r2SCAN gives orthorhombic Au2Pt2La5 [Cmce] a distance between nearest platinum atoms of 2.95 Å, a first-neighbor distance r(La–Pt) of 3.04 Å and a first-neighbor distance r(La–Au) of 3.17 Å.